Compound  Case  Theory  Shortest adsorbate–surface N–Ir distance [Å]
EtNH2 adsorbed on bare Ir(111)  not dissociated, surface concentration 0.98E14 cm-2  rev-vdW-DF2  2.16